| compound | case | functional | remark | bond length Al-F [Å] | shortest bond length Al-O [Å] | longest bond length Al-O [Å] |
|---|---|---|---|---|---|---|
| F-terminated amorphous Al<sub>2</sub>O<sub>3</sub> (7.2 F nm⁻²) | surface Al atom (bonded to F and 3 O; 1.6 Å below the adsorbate-free surface's top heavy atom) beside intact adsorbed ClF3, coverage 0.90 per nm² | r2SCAN+rVV10 | one small patch, and a learned potential made the glass; the surface is metastable, as it has a lower form; partly dissociated, with a bond stretched by over 18%; a bond of the surface opens | 1.65 | 1.77 | 1.85 |